DFT results

Sr2Cu in I4/mmm, (100) surface, 9.5 Å film by rev-vdW-DF2 → DOS near E_F (about ±0.2 eV) 0.950 states/eV per atom
MnSn4 in Fmmm, neutral O interstitial, 30-atom cell by r2SCAN → DOS near E_F (about ±0.4 eV) 0.482 states/eV per atom, total spin moment per cell 0.038 μB, largest local spin magnetic moment μ_spin 3.616 μB